First-principles data

Task: estimate the r2SCAN result for an O atom (bonded to 1 In and 3 Zn; 2.96 Å from the defect) at an O vacancy holding one H (charge +1; as H on metal; the missing O was bonded to 1 In, 1 Ga and 2 Zn; nearest metals Ga at 1.7 Å, In at 2.2 Å, Zn at 2.9 Å, Zn at 3.0 Å and Zn at 3.0 Å) in amorphous phase of In-Ga-Zn-O with 3:1:2 cation stoichiometry (remark: not checked against measurements; a learned potential made the glass; includes a lasting rearrangement of the glass; without the cell's charged background, about 0.2 eV higher per unit of positive charge; with the core hole its sign may differ).
Answer: initial-state ΔBE(O 1s) vs. the O mean in the defect-free film 0.35 eV and O 1s binding energy shift in the initial-state approximation, relative to the same atom without the defect 0.23 eV

Task: estimate the r2SCAN result for an O atom (bonded to 1 In, 2 Ga and 1 Zn; 3.46 Å from the defect) at interstitial H (charge -1; as H on metal; nearest metals Ga at 1.6 Å, Zn at 1.7 Å, In at 3.3 Å, Ga at 3.4 Å and In at 3.4 Å) in underdense amorphous InGaZnO4 of density 5.24 g/cm³ (remark: not checked against measurements; a learned potential made the glass; usually not the lowest form at this charge; without the cell's charged background, about 0.2 eV higher per unit of positive charge; with the core hole its sign may differ).
Answer: initial-state ΔBE(O 1s) vs. the O mean in the defect-free film 0.98 eV and O 1s binding energy shift in the initial-state approximation, relative to the same atom without the defect 0.11 eV

Q: What does r2SCAN give for an O atom (bonded to 3 In and 1 Zn; 3.00 Å from the defect) at an O vacancy (charge +2; the missing O was bonded to 2 In and 1 Ga; nearest metals In at 2.3 Å, In at 2.3 Å, Ga at 2.4 Å, Zn at 2.6 Å and Zn at 3.4 Å) in amorphous phase of In-Ga-Zn-O with 4:2:3 cation stoichiometry (remark: not checked against measurements; a learned potential made the glass; without the cell's charged background, about 0.2 eV higher per unit of positive charge; with the core hole its sign may differ)?
A: The initial-state ΔBE(O 1s) vs. the O mean in the defect-free film is -0.01 eV and the O 1s binding energy shift in the initial-state approximation, relative to the same atom without the defect is 0.29 eV.

Q: What does r2SCAN give for an O atom (bonded to 2 Ga and 1 Zn; 3.11 Å from the defect) at interstitial H (charge -1; as a hydroxyl; nearest metals Zn at 2.5 Å, Zn at 2.6 Å, In at 2.7 Å, Ga at 3.0 Å and Zn at 3.0 Å) in amorphous phase of In-Ga-Zn-O with 1:3:6 cation stoichiometry (remark: not checked against measurements; a learned potential made the glass; it may ionize in a larger cell; metals trap two of the electrons, and in HSE06 such forms are almost never as stable as charge +1; includes a lasting rearrangement of the glass; without the cell's charged background, about 0.2 eV higher per unit of positive charge; with the core hole its sign may differ)?
A: The initial-state ΔBE(O 1s) vs. the O mean in the defect-free film is 0.31 eV and the O 1s binding energy shift in the initial-state approximation, relative to the same atom without the defect is -0.13 eV.

Q: What does r2SCAN give for an O atom (bonded to 2 In, 1 Ga and 1 Zn; 3.84 Å from the defect) at an O vacancy (charge +2; the missing O was bonded to 4 In; nearest metals In at 2.1 Å, In at 2.5 Å, In at 2.6 Å, In at 2.7 Å and Zn at 3.6 Å) in amorphous phase of In-Ga-Zn-O with 2:1:1 cation stoichiometry (remark: not checked against measurements; a learned potential made the glass; without the cell's charged background, about 0.2 eV higher per unit of positive charge; with the core hole its sign may differ)?
A: The initial-state ΔBE(O 1s) vs. the O mean in the defect-free film is 0.46 eV and the O 1s binding energy shift in the initial-state approximation, relative to the same atom without the defect is 0.23 eV.

Task: estimate the r2SCAN result for an O atom (bonded to 2 In and 2 Zn; 2.65 Å from the defect) at an O vacancy holding one H (charge -1; as H on metal; the missing O was bonded to 2 In and 1 Zn; nearest metals In at 1.6 Å, In at 1.8 Å, Zn at 2.3 Å, In at 3.2 Å and In at 3.3 Å) in a-In-Zn-O (cation ratio In:Zn = 1:1) (remark: not checked against measurements; a learned potential made the glass; the structure isn't a minimum in HSE06; it may ionize in a larger cell; metals trap two of the electrons, and in HSE06 such forms are almost never as stable as charge +1; without the cell's charged background, about 0.2 eV higher per unit of positive charge; with the core hole its sign may differ).
Answer: initial-state ΔBE(O 1s) vs. the O mean in the defect-free film 0.07 eV and O 1s binding energy shift in the initial-state approximation, relative to the same atom without the defect -0.10 eV

Q: What does r2SCAN give for an O atom (bonded to 1 Ga and 2 Zn; 3.11 Å from the defect) at an O vacancy holding one H (charge -1; as H on metal; the missing O was bonded to 2 Ga and 2 Zn; nearest metals Ga at 1.3 Å, Zn at 1.8 Å, Zn at 2.1 Å, Zn at 3.2 Å and Zn at 3.4 Å) in amorphous Ga-Zn oxide (Ga:Zn = 1:1) (remark: not checked against measurements; a learned potential made the glass; metals trap two of the electrons, and in HSE06 such forms are almost never as stable as charge +1; without the cell's charged background, about 0.2 eV higher per unit of positive charge; with the core hole its sign may differ)?
A: The initial-state ΔBE(O 1s) vs. the O mean in the defect-free film is -0.47 eV and the O 1s binding energy shift in the initial-state approximation, relative to the same atom without the defect is 0.07 eV.

Q: What does r2SCAN give for an O atom (bonded to 3 In and 1 Ga; 3.16 Å from the defect) at an O vacancy holding one H (charge +1; as H on metal; the missing O was bonded to 1 In and 3 Ga; nearest metals Ga at 1.8 Å, In at 2.0 Å, Ga at 2.5 Å, Ga at 2.7 Å and Ga at 3.0 Å) in amorphous In-Ga oxide (In:Ga = 1:1) (remark: not checked against measurements; a learned potential made the glass; without the cell's charged background, about 0.2 eV higher per unit of positive charge; with the core hole its sign may differ)?
A: The initial-state ΔBE(O 1s) vs. the O mean in the defect-free film is 0.36 eV and the O 1s binding energy shift in the initial-state approximation, relative to the same atom without the defect is -0.08 eV.

Task: estimate the r2SCAN result for an O atom (bonded to 2 In and 2 Zn; 3.22 Å from the defect) at interstitial H (charge -1; as a hydroxyl; nearest metals Zn at 2.5 Å, Zn at 2.5 Å, Zn at 2.7 Å, In at 2.9 Å and Zn at 3.1 Å) in a-In-Zn-O (cation ratio In:Zn = 1:2) (remark: not checked against measurements; a learned potential made the glass; it may ionize in a larger cell; metals trap two of the electrons, and in HSE06 such forms are almost never as stable as charge +1; includes a lasting rearrangement of the glass; without the cell's charged background, about 0.2 eV higher per unit of positive charge; with the core hole its sign may differ).
Answer: initial-state ΔBE(O 1s) vs. the O mean in the defect-free film -0.34 eV and O 1s binding energy shift in the initial-state approximation, relative to the same atom without the defect -0.06 eV

Q: What does r2SCAN give for an O atom (bonded to 3 In and 1 Ga; 3.16 Å from the defect) at an O vacancy (charge 0; the missing O was bonded to 2 In and 1 Ga; nearest metals In at 1.5 Å, In at 1.8 Å, Ga at 1.9 Å, Ga at 3.5 Å and In at 3.6 Å) in a-In-Ga-O (cation ratio In:Ga = 2:1) (remark: not checked against measurements; a learned potential made the glass; with the core hole its sign may differ)?
A: The initial-state ΔBE(O 1s) vs. the O mean in the defect-free film is 0.15 eV and the O 1s binding energy shift in the initial-state approximation, relative to the same atom without the defect is 0.05 eV.

Q: What does r2SCAN give for an O atom (bonded to 1 Ga and 2 Zn; to 1 Ga and 3 Zn without the defect; 2.88 Å from the defect) at an O vacancy (charge +2; the missing O was bonded to 1 In and 2 Ga; nearest metals Ga at 2.6 Å, In at 2.7 Å, Ga at 2.8 Å, Zn at 3.3 Å and Ga at 3.3 Å) in amorphous phase of In-Ga-Zn-O with 2:1:2 cation stoichiometry (remark: not checked against measurements; a learned potential made the glass; without the cell's charged background, about 0.2 eV higher per unit of positive charge; with the core hole its sign may differ)?
A: The initial-state ΔBE(O 1s) vs. the O mean in the defect-free film is 0.40 eV and the O 1s binding energy shift in the initial-state approximation, relative to the same atom without the defect is -0.13 eV.

Task: estimate the r2SCAN result for an O atom (bonded to 1 In and 2 Ga; 2.25 Å from the defect) at an O vacancy (charge +2; the missing O was bonded to 1 In and 2 Ga; nearest metals Ga at 2.2 Å, In at 2.6 Å, Ga at 3.0 Å, Zn at 3.4 Å and In at 3.5 Å) in amorphous phase of In-Ga-Zn-O with 1:3:2 cation stoichiometry (remark: not checked against measurements; a learned potential made the glass; includes a lasting rearrangement of the glass; without the cell's charged background, about 0.2 eV higher per unit of positive charge; with the core hole its sign may differ).
Answer: initial-state ΔBE(O 1s) vs. the O mean in the defect-free film 0.03 eV and O 1s binding energy shift in the initial-state approximation, relative to the same atom without the defect 0.13 eV

Q: What does r2SCAN give for an O atom (bonded to 1 In and 2 Ga; 3.62 Å from the defect) at interstitial H (charge -1; as H on metal; nearest metals In at 1.8 Å, Ga at 2.1 Å, Ga at 3.1 Å, Ga at 3.4 Å and Ga at 3.7 Å) in a-In-Ga-O (cation ratio In:Ga = 1:2) (remark: not checked against measurements; a learned potential made the glass; usually not the lowest form at this charge; without the cell's charged background, about 0.2 eV higher per unit of positive charge; with the core hole its sign may differ)?
A: The initial-state ΔBE(O 1s) vs. the O mean in the defect-free film is 0.47 eV and the O 1s binding energy shift in the initial-state approximation, relative to the same atom without the defect is -0.26 eV.

Q: What does r2SCAN give for an O atom (neighbours Zn at 1.97 Å (which has 4 O), Zn at 2.00 Å (4 O), Zn at 2.02 Å (5 O), In at 2.11 Å (6 O)) in a-In-Zn-O (cation ratio In:Zn = 1:3) (melt-quench model no. 1, without defects) (remark: not checked against measurements; a learned potential made the glass)?
A: The initial-state ΔBE(O 1s) vs. the O mean in the defect-free film is 0.02 eV.

Task: estimate the r2SCAN result for an O atom (bonded to 4 In; 3.66 Å from the defect) at an O vacancy holding two H (charge 0; as two H on metals; the missing O was bonded to 4 In; nearest metals In at 2.1 Å, In at 2.4 Å, In at 2.7 Å, In at 2.8 Å and In at 3.5 Å) in amorphous form of In2O3 (remark: not checked against measurements; a learned potential made the glass; includes a lasting rearrangement of the glass; with the core hole its sign may differ).
Answer: initial-state ΔBE(O 1s) vs. the O mean in the defect-free film 0.12 eV and O 1s binding energy shift in the initial-state approximation, relative to the same atom without the defect -0.10 eV

Q: What does r2SCAN give for an O atom (bonded to 2 In and 1 Ga; 3.48 Å from the defect) at an O vacancy holding one H (charge -1; as H on metal; the missing O was bonded to 1 In and 2 Ga; nearest metals Ga at 1.6 Å, Ga at 2.2 Å, In at 2.5 Å, Ga at 2.7 Å and Ga at 3.5 Å) in amorphous In-Ga-Zn oxide (In:Ga:Zn = 2:3:1) (remark: not checked against measurements; a learned potential made the glass; it may ionize in a larger cell; metals trap two of the electrons, and in HSE06 such forms are almost never as stable as charge +1; without the cell's charged background, about 0.2 eV higher per unit of positive charge; with the core hole its sign may differ)?
A: The initial-state ΔBE(O 1s) vs. the O mean in the defect-free film is 0.02 eV and the O 1s binding energy shift in the initial-state approximation, relative to the same atom without the defect is -0.22 eV.

Q: What does r2SCAN give for an O atom (bonded to 1 In and 2 Zn; 2.97 Å from the defect) at interstitial H (charge +1; as a hydroxyl; nearest metals In at 2.7 Å, Ga at 2.7 Å, In at 2.7 Å, In at 2.8 Å and In at 2.9 Å) in amorphous phase of In-Ga-Zn-O with 4:1:1 cation stoichiometry (remark: not checked against measurements; a learned potential made the glass; without the cell's charged background, about 0.2 eV higher per unit of positive charge; with the core hole its sign may differ)?
A: The initial-state ΔBE(O 1s) vs. the O mean in the defect-free film is -0.28 eV and the O 1s binding energy shift in the initial-state approximation, relative to the same atom without the defect is 0.05 eV.

Task: estimate the r2SCAN result for an O atom (bonded to 3 In and 1 Zn; 3.51 Å from the defect) at interstitial H (charge +1; as a hydroxyl; nearest metals Zn at 2.6 Å, In at 2.7 Å, Zn at 2.8 Å, In at 2.9 Å and In at 3.2 Å) in a-In-Zn-O (cation ratio In:Zn = 5:1) (remark: not checked against measurements; a learned potential made the glass; without the cell's charged background, about 0.2 eV higher per unit of positive charge; with the core hole its sign may differ).
Answer: initial-state ΔBE(O 1s) vs. the O mean in the defect-free film 0.47 eV and O 1s binding energy shift in the initial-state approximation, relative to the same atom without the defect 0.29 eV

Q: What does r2SCAN give for an O atom (bonded to 4 In; 3.45 Å from the defect) at interstitial H (charge +1; as a hydroxyl; nearest metals Zn at 2.6 Å, Ga at 2.7 Å, Zn at 2.8 Å, Zn at 2.8 Å and In at 2.9 Å) in amorphous phase of In-Ga-Zn-O with 5:1:6 cation stoichiometry (remark: not checked against measurements; a learned potential made the glass; without the cell's charged background, about 0.2 eV higher per unit of positive charge; with the core hole its sign may differ)?
A: The initial-state ΔBE(O 1s) vs. the O mean in the defect-free film is 0.77 eV and the O 1s binding energy shift in the initial-state approximation, relative to the same atom without the defect is 0.12 eV.

Task: estimate the r2SCAN result for an O atom (bonded to 1 In and 2 Ga; to 1 In and 1 Ga without the defect; 2.62 Å from the defect) at interstitial H (charge -1; as H on metal; nearest metals Ga at 1.6 Å, Ga at 2.5 Å, In at 2.7 Å, Ga at 2.9 Å and Ga at 3.4 Å) in amorphous phase of In-Ga-Zn-O with 1:4:1 cation stoichiometry (remark: not checked against measurements; a learned potential made the glass; usually not the lowest form at this charge; without the cell's charged background, about 0.2 eV higher per unit of positive charge; with the core hole its sign may differ).
Answer: initial-state ΔBE(O 1s) vs. the O mean in the defect-free film -0.61 eV and O 1s binding energy shift in the initial-state approximation, relative to the same atom without the defect 0.14 eV